BaSr2Mg in P4mm, #99 / PBEsol / calculated band gap: 0.0 eV
AgCuAl2Te4 (100) surface in I-42m, #121, d_slab = 12.1 Å / HSEsol / calculated band gap: 1.3 eV
La6Co2N in C2/m, #12 / WC / calculated band gap: 0.0 eV
α-CsReO4 (001) surface, d_slab = 7.3 Å / PBEsol / calculated band gap: 4.4 eV